Task: estimate the PBEsol result for a thin film exposing the (100) face of Ir3Co (approximately 8 Å thick).
Answer: calculated band-gap energy 0.00 eV

Task: estimate the HSE06 result for monoclinic CdHg3BeSTe4 (space group Pm).
Answer: calculated band-gap energy 0.34 eV

Q: What does rSCAN give for tetragonal Nb3Si2 (space group P4/mbm)?
A: The calculated band-gap energy is 0.00 eV.

Task: estimate the HISS result for the (10-10) surface of LaPdSn (space group P-62m) (6.6 Å film).
Answer: calculated band-gap energy 0.00 eV

Task: estimate the optPBE-vdW result for hexagonal SrCuSb (space group P6_3/mmc).
Answer: calculated band-gap energy 0.00 eV

Q: What does GW (G₀W₀@PBE) give for rock salt KCl (space group Fm-3m)?
A: The calculated band-gap energy is 7.99 eV.
As measured, it has a band gap of 8.4 eV (direct).

Q: What does HSE12s give for Ti4Ir3 (space group P63/m)?
A: The calculated band-gap energy is 0.00 eV.

Q: What does HSEsol give for orthorhombic Cu4Cd2TiSnSe4Te4 (space group Amm2)?
A: The calculated band-gap energy is 0.87 eV.

Q: What does r2SCAN give for the (100) surface of Nb7Ru (space group I4/mmm) (11.4 Å film)?
A: The calculated band-gap energy is 0.00 eV.

Q: What does rMGGAC give for orthorhombic Sr2Si2S3O3 (space group Fmmm)?
A: The calculated band-gap energy is 0.00 eV.

Task: estimate the r2SCAN result for hexagonal Hf3Pt2Ag3 (space group P-62m).
Answer: calculated band-gap energy 0.00 eV

Q: What does LDA give for the (10-10) surface of hexagonal Mg5Cu (space group P-62m) (18.4 Å thin film)?
A: The calculated band-gap energy is 0.00 eV.

Task: estimate the HSE06+D3(BJ) result for HfSnPtSe6 (space group R3).
Answer: calculated band-gap energy 1.36 eV

Task: estimate the HSE06 result for the (110) surface of orthorhombic ZrSnTe4 (space group Imma) (11.2 Å thin film).
Answer: calculated band-gap energy 0.50 eV

Task: estimate the PBEsol result for the (101) surface of TiBi2 (space group I4/mcm) (6.7 Å film).
Answer: calculated band-gap energy 0.00 eV

Q: What does r2SCAN+D3(BJ)+SOC give for TiAuIn (space group Cmcm)?
A: The calculated band-gap energy is 0.00 eV.

Q: What does HSE06 give for the (100) surface of orthorhombic NbCo5 (space group Cmmm) (5.3 Å thin film)?
A: The calculated band-gap energy is 0.00 eV.

Task: estimate the PBEsol result for the (0001) surface of rhombohedral Rh3Ga2Al2 (space group R-3m) (13.5 Å thin film).
Answer: calculated band-gap energy 0.00 eV

Q: What does LDA give for CsNaCd2Sb2 (space group P-3m1)?
A: The calculated band-gap energy is 0.00 eV.

Task: estimate the HSE06 result for a thin film exposing the (100) face of HfRhPtIn (about 8 Å thick, with lead in place of the outermost indium).
Answer: calculated band-gap energy 0.00 eV

Task: estimate the r2SCAN result for tetragonal ordered Ta0.8Nb0.2Ir (space group P4/mmm).
Answer: calculated band-gap energy 0.00 eV

Task: estimate the LDA (VWN) result for a 2D sheet of trigonal MnTe2 (space group P-3m1) (2-layer).
Answer: calculated band-gap energy 0.00 eV

Task: estimate the LDA result for the (10-11) surface of Li4BaBi2 (space group R-3m) (12.4 Å film).
Answer: calculated band-gap energy 0.72 eV

Q: What does HSE06 give for MgYRh (space group Pnma)?
A: The calculated band-gap energy is 0.00 eV.